DFT results

We ran r2SCAN on SnAl3Pt2Ca2 (space group Cm) and found that its intensity reflection coefficient at 450 nm is 48 %, its intensity reflection coefficient at 550 nm is 48 %, its intensity reflection coefficient at 633 nm is 47 % and its intensity reflection coefficient at 650 nm is 48 %.
We ran r2SCAN on TaHf2C2 (space group C2/c) and found that its intensity reflection coefficient at 450 nm is 42 %, its intensity reflection coefficient at 550 nm is 43 %, its intensity reflection coefficient at 633 nm is 46 % and its intensity reflection coefficient at 650 nm is 46 %.
When Al2Zn9Ba (space group I41/amd) is calculated with r2SCAN, the intensity reflection coefficient at 450 nm is 73 %, the intensity reflection coefficient at 550 nm is 73 %, the intensity reflection coefficient at 633 nm is 73 % and the intensity reflection coefficient at 650 nm is 73 %.
We ran r2SCAN on ZnNiY2Si2 (space group Pmm2) and found that its intensity reflection coefficient at 450 nm is 26 %, its intensity reflection coefficient at 550 nm is 43 %, its intensity reflection coefficient at 633 nm is 61 % and its intensity reflection coefficient at 650 nm is 63 %.
When rock-salt CdTe (space group Fm-3m) is calculated with r2SCAN+rVV10, the intensity reflection coefficient at 450 nm is 46 %, the intensity reflection coefficient at 550 nm is 42 %, the intensity reflection coefficient at 633 nm is 38 % and the intensity reflection coefficient at 650 nm is 37 %.
We ran r2SCAN on Ag4Cu2Sr3 (space group C2/m) and found that its intensity reflection coefficient at 450 nm is 58 %, its intensity reflection coefficient at 550 nm is 63 %, its intensity reflection coefficient at 633 nm is 58 % and its intensity reflection coefficient at 650 nm is 58 %.
We ran r2SCAN on Pd3BiSe (space group Imma) and found that its intensity reflection coefficient at 450 nm is 46 %, its intensity reflection coefficient at 550 nm is 56 %, its intensity reflection coefficient at 633 nm is 60 % and its intensity reflection coefficient at 650 nm is 61 %.
We ran r2SCAN+rVV10 on AuAgBa2Sb2 (space group P-6m2) and found that its intensity reflection coefficient at 450 nm is 42 %, its intensity reflection coefficient at 550 nm is 52 %, its intensity reflection coefficient at 633 nm is 50 % and its intensity reflection coefficient at 650 nm is 49 %.
When ThPt2 (space group I4/mmm) is calculated with r2SCAN, the intensity reflection coefficient at 450 nm is 48 %, the intensity reflection coefficient at 550 nm is 53 %, the intensity reflection coefficient at 633 nm is 53 % and the intensity reflection coefficient at 650 nm is 53 %.
We ran r2SCAN on CuPrGe2 (space group Cmcm) and found that its intensity reflection coefficient at 450 nm is 52 %, its intensity reflection coefficient at 550 nm is 57 %, its intensity reflection coefficient at 633 nm is 59 % and its intensity reflection coefficient at 650 nm is 60 %.
When CuIr2Sc4 (space group R-3m) is calculated with r2SCAN, the intensity reflection coefficient at 450 nm is 39 %, the intensity reflection coefficient at 550 nm is 46 %, the intensity reflection coefficient at 633 nm is 51 % and the intensity reflection coefficient at 650 nm is 51 %.
We ran r2SCAN on Al4Ag2LaSi (space group P4/nmm) and found that its intensity reflection coefficient at 450 nm is 54 %, its intensity reflection coefficient at 550 nm is 54 %, its intensity reflection coefficient at 633 nm is 52 % and its intensity reflection coefficient at 650 nm is 53 %.
When Sn2PtZr6 (space group P-62m) is calculated with r2SCAN, the intensity reflection coefficient at 450 nm is 47 %, the intensity reflection coefficient at 550 nm is 50 %, the intensity reflection coefficient at 633 nm is 53 % and the intensity reflection coefficient at 650 nm is 54 %.
We ran r2SCAN on Pd8Nb2Ge (space group Immm) and found that its intensity reflection coefficient at 450 nm is 59 %, its intensity reflection coefficient at 550 nm is 58 %, its intensity reflection coefficient at 633 nm is 59 % and its intensity reflection coefficient at 650 nm is 58 %.
We ran r2SCAN on Sc8AsP3Te3 (space group R-3m) and found that its intensity reflection coefficient at 450 nm is 36 %, its intensity reflection coefficient at 550 nm is 33 %, its intensity reflection coefficient at 633 nm is 31 % and its intensity reflection coefficient at 650 nm is 32 %.
When Pd6AgAu (space group P4/mmm) is calculated with r2SCAN, the intensity reflection coefficient at 450 nm is 60 %, the intensity reflection coefficient at 550 nm is 64 %, the intensity reflection coefficient at 633 nm is 66 % and the intensity reflection coefficient at 650 nm is 67 %.